{"compound": "unsupported (112) nanosheet comprising 7 cationic layers of t-HfO2 (P42/nmc)", "system": "indexed on a 3.6 × 3.6 × 5.2 Å cell, bare", "method": "r2SCAN on r2SCAN+rVV10 geometries", "remark": "not checked against measurements", "parent-crystal ΔE vs. bulk monoclinic (P21/c) [meV per cation]": 147.5}